Simulation summary

CaLa6Te8 (space group I4/mmm), neutral calcium self-interstitial, 30 atoms per supercell by DFT (PBEsol) → average DOS within approximately ±0.4 eV of the Fermi level 0.530 states/eV per atom
Cr3Nb4 (space group P6/mmm) by HISS → average DOS within approximately ±0.4 eV of the Fermi level 0.572 states/eV per atom
α-CTa2 (space group P-3m1), substitutional rhenium on the tantalum site, 1-in-18 replacement by r2SCAN meta-GGA → average DOS within approximately ±0.4 eV of the Fermi level 0.296 states/eV per atom
Hf4O (space group C2/c), substitutional tantalum on the hafnium site (14-fold site), 1-in-24 replacement by optB88-vdW → average DOS within approximately ±0.4 eV of the Fermi level 0.617 states/eV per atom
MgAlB4 (space group P6/mmm), Sn substituting for Al, 1 in 4 by OFR2 → average DOS within approximately ±0.4 eV of the Fermi level 0.099 states/eV per atom
CuMnPd14 (space group P4/mmm), neutral vacancy on the palladium sublattice (site 2 of 5), 32 atoms per supercell by r²SCAN+rVV10 → average DOS within approximately ±0.4 eV of the Fermi level 1.074 states/eV per atom, degree of spin polarisation around EF -16.20 %, total spin moment ms of the cell 16.31 μ_B, max. atomic spin moment ms 4.268 μ_B
Mg6Sr2Zn3 (space group P-62m) by r2SCAN meta-GGA → average DOS within approximately ±0.4 eV of the Fermi level 0.560 states/eV per atom
UNi4Sn (space group F-43m), neutral Ni-on-Sn antisite, 24-atom cell by DFT (PBEsol) → average DOS within approximately ±0.4 eV of the Fermi level 1.568 states/eV per atom, max. atomic spin moment ms 0.001 μ_B, degree of spin polarisation around EF 4.27 %
L10 NiPt (space group P4/mmm), substitutional chromium on the nickel site, 1-in-16 replacement by r2SCAN meta-GGA → average DOS within approximately ±0.4 eV of the Fermi level 1.049 states/eV per atom, degree of spin polarisation around EF -49.24 %, total spin moment ms of the cell 21.76 μ_B, max. atomic spin moment ms 2.850 μ_B
Ir3Al4 (space group R-3m), neutral Al vacancy (13-fold site), 28-atom cell by DFT (PBEsol) → average DOS within approximately ±0.4 eV of the Fermi level 0.423 states/eV per atom
CuGe2Ta (space group P4/nmm), neutral boron interstitial defect, 32 atoms per supercell by r²SCAN+SOC → average DOS within approximately ±0.4 eV of the Fermi level 0.260 states/eV per atom
LuRh2 Laves phase, neutral lutetium antisite on the rhodium site, 24 atoms per supercell by HISS → average DOS within approximately ±0.4 eV of the Fermi level 0.575 states/eV per atom
Nb2VMo (space group Fm-3m), neutral Nb-on-Mo antisite, 32-atom cell by DFT (PBEsol) → average DOS within approximately ±0.4 eV of the Fermi level 1.250 states/eV per atom
Mg2Pt3Zr (space group P4/mmm), substitutional hafnium on the zirconium site, 1-in-4 replacement by rVV10 → average DOS within approximately ±0.4 eV of the Fermi level 0.544 states/eV per atom
Ru6Si5Ti (space group C2/m), neutral vacancy on the silicon sublattice (site 1 of 3), 36 atoms per supercell by r2SCAN meta-GGA → average DOS within approximately ±0.4 eV of the Fermi level 0.203 states/eV per atom
Hf3Pd4Si4 (space group Immm), substitutional germanium on the silicon site (next to 6 Hf, 2 Pd and 1 Si), 25% Ge doping by vdW-DF-C09 → average DOS within approximately ±0.4 eV of the Fermi level 0.323 states/eV per atom